With r2SCAN+rVV10, we obtain for the reaction WF6 → WF5* + F* (dissociative adsorption) on bare, siloxane-bridged (0001) surface of α-quartz SiO<sub>2</sub> (1.44 nm² cell) (remark: not checked against measurements) an energy of adsorption of the unreacted species (exothermic taken as negative) of -0.27 eV and a reaction energy from the separated reactants to the product, at the best site found of 1.30 eV.